Simulation summary

Compound	Space group	System	Functional	Distance from the Mg atom to its nearest neighbour, Sb (charge -1) [Å]	Displacement of the Mg atom from the lattice site (charge -1) [Å]
ordered Ga0.5Al0.5Sb	P-4m2, #115	Mg_Ga, chemically ordered alloy	DD-RSH-CAM	2.73	0.01